Calculated properties

Within r²SCAN+rVV10, a Cl atom (bonded to Si, and to Ru of the surface) of intact adsorbed SiCl4 on (0001) face of ruthenium with 25% of its hcp hollows filled by oxygen in a 2×2 superstructure (θ = 0.99 nm⁻²) (remark: at best metastable, as a reacted form is lower) is found to have an internuclear distance of the chlorine-silicon bond of 2.07 Å, a distance from adsorbate Cl to the bonded surface Ru atom of 2.61 Å and a height above the topmost non-hydrogen atom of the adsorbate-free surface of 1.4 Å.

A Cl atom (bonded to Si of the surface) of reacted Si2Cl6 (split into Cl5Si2 (on O) and Cl (on Si)) on dried amorphous SiO2 surface with strained, exposed Si and a free OH density of 1.4 nm⁻² (θ = 0.69 nm⁻²) was studied in r²SCAN+rVV10 (remark: one small patch, and a learned potential made the glass; the surface is metastable, as it has a lower form; other products may be lower), where its distance from adsorbate Cl to the bonded surface Si atom equals 2.03 Å and its height above the topmost non-hydrogen atom of the adsorbate-free surface equals 0.3 Å.

Within r²SCAN+rVV10, a Cl atom (in Cl4Si2; bonded to Si, and to Hf of the surface; one of 2 alike) of reacted Si2Cl6 (split into Cl4Si2 (on Hf and O) and 2 × Cl (on Hf)) on clean monoclinic HfO2(-111) surface (θ = 0.76 nm⁻²) (remark: other products may be lower) is found to have an internuclear distance of the chlorine-silicon bond of 2.05 Å, a distance from adsorbate Cl to the bonded surface Hf atom of 3.11 Å and a height above the topmost non-hydrogen atom of the adsorbate-free surface of 1.9 Å.